compound; symmetry; system; functional; calculated band gap [eV]
GaNbO4; C2/m; (001) surface, 18.9 Å film; optB88-vdW; 3.31